DFT results

DFT-r2SCAN predicts that tetragonal SrCa3Ag4 in P4/mmm, No. 123 has an elastic stiffness constant C11 of 60.8 GPa, an elastic stiffness constant C12 of 22.7 GPa, an elastic stiffness constant C13 of 28.9 GPa, an elastic stiffness constant C33 of 54.5 GPa, an elastic stiffness constant C44 of 16.4 GPa and an elastic stiffness constant C66 of 13.5 GPa. DFT-r2SCAN gives orthorhombic NiPd6Zn2 in Fmmm, No. 69 an elastic stiffness constant C11 of 233 GPa, an elastic stiffness constant C12 of 158 GPa, an elastic stiffness constant C13 of 116 GPa, an elastic stiffness constant C22 of 201 GPa, an elastic stiffness constant C23 of 152 GPa and an elastic stiffness constant C33 of 232 GPa. DFT-r2SCAN gives monoclinic MgPd6Sb2 in C2/m, No. 12 an elastic stiffness constant C11 of 190 GPa, an elastic stiffness constant C12 of 117 GPa, an elastic stiffness constant C13 of 113 GPa, an elastic stiffness constant C22 of 160 GPa, an elastic stiffness constant C23 of 108 GPa and an elastic stiffness constant C33 of 204 GPa. r2SCAN+rVV10 gives orthorhombic Sr2Ge2Bi in Cmmm, No. 65 an elastic stiffness constant C44 of 13.9 GPa, an elastic stiffness constant C55 of 33.3 GPa and an elastic stiffness constant C66 of 6.9 GPa. r2SCAN+rVV10 predicts that monoclinic Y3Te4 in C2/m, No. 12 has an elastic stiffness constant C46 of -6.4 GPa. DFT-r2SCAN gives monoclinic HfTi2Ni4As4 in Pm, No. 6 an elastic stiffness constant C44 of 79.1 GPa, an elastic stiffness constant C55 of 68.2 GPa, an elastic stiffness constant C66 of 84.4 GPa, an elastic stiffness constant C15 of 5.4 GPa, an elastic stiffness constant C25 of 0.4 GPa and an elastic stiffness constant C35 of 8.2 GPa. DFT-r2SCAN gives rhombohedral SrNiPdZn in R3m, No. 160 an elastic stiffness constant C11 of 137 GPa, an elastic stiffness constant C12 of 48.6 GPa, an elastic stiffness constant C13 of 24.5 GPa, an elastic stiffness constant C33 of 93.3 GPa, an elastic stiffness constant C44 of 14.4 GPa and an elastic stiffness constant C14 of 2.2 GPa. DFT-r2SCAN predicts that orthorhombic CaYNi2Al4 in Amm2, No. 38 has an elastic stiffness constant C11 of 155 GPa, an elastic stiffness constant C12 of 66.3 GPa, an elastic stiffness constant C13 of 43.6 GPa, an elastic stiffness constant C22 of 170 GPa, an elastic stiffness constant C23 of 50.1 GPa and an elastic stiffness constant C33 of 108 GPa. DFT-r2SCAN gives monoclinic La2ScGaO6 in P2_1/c, No. 14 an elastic stiffness constant C46 of 7.3 GPa. r2SCAN+rVV10 predicts that BaSnSiS4 in P21/m (remark: elastically unstable) has an elastic stiffness constant C11 of 34.3 GPa, an elastic stiffness constant C12 of 5.7 GPa, an elastic stiffness constant C13 of 17.7 GPa, an elastic stiffness constant C22 of 86.2 GPa, an elastic stiffness constant C23 of 19.3 GPa and an elastic stiffness constant C33 of 81.6 GPa. DFT-r2SCAN predicts that tetragonal Ca2Zn3Ga4Sn in P-4m2, No. 115 has an elastic stiffness constant C11 of 105 GPa, an elastic stiffness constant C12 of 36.7 GPa, an elastic stiffness constant C13 of 32.4 GPa, an elastic stiffness constant C33 of 144 GPa, an elastic stiffness constant C44 of 34.8 GPa and an elastic stiffness constant C66 of 32.7 GPa. DFT-r2SCAN gives orthorhombic Sr2PdAuGa4 in Amm2, No. 38 an elastic stiffness constant C11 of 85.4 GPa, an elastic stiffness constant C12 of 60.0 GPa, an elastic stiffness constant C13 of 23.4 GPa, an elastic stiffness constant C22 of 122 GPa, an elastic stiffness constant C23 of 37.9 GPa and an elastic stiffness constant C33 of 75.8 GPa.